[MACE-MPA-0 (machine-learned potential)] cubic ZrOSe (space group F-43m): cell volume per atom = 18.4 Å3/atom
[PET-MAD-S 1.6 (machine-learned potential)] rhombohedral AlSc3O6 (space group R3), +3% uniaxial strain along [0001]: elastic strain energy = 7.040 meV atom⁻¹, axial stress under uniaxial loading (tensile positive) = 6.965 GPa
[DFT-PBEsol] rhombohedral Li2IrMoO6 (space group R3): cell volume per atom = 9.9 Å3/atom
[PET-OMAD-S (machine-learned potential)] Hg5SeTe4 (space group R3m) (remark: without LO-TO splitting): highest-frequency Γ mode without LO–TO splitting = 160 cm⁻¹
[GFN1-xTB (tight binding)] Ga3AlAs4 (space group P3m1), -1.5% uniaxial strain along [0001]: elastic strain energy = 1.746 meV atom⁻¹, axial stress under uniaxial loading (tensile positive) = -1.612 GPa
[DFT-PBE] tetragonal TaMoCo6 (space group P4/mmm), +1.5% biaxial strain in the (001) plane: cell volume per atom = 11.9 Å3/atom
[PET-OMat-S (machine-learned potential)] tetragonal BST50 (space group P4/mmm), +0.75% biaxial strain in the (001) plane: elastic strain energy = 1.408 meV atom⁻¹, average in-plane normal stress (+ tensile, − compressive) = 2.334 GPa
[DFT-r2SCAN] cubic gallium(II) sulfide (space group F-43m) (remark: doubtful: it includes the strain energy of another functional's geometry): E_form = -0.23 eV per atom [expt.: GaS (P63/mmc): formation enthalpy -194.1 kJ/mol (298 K)]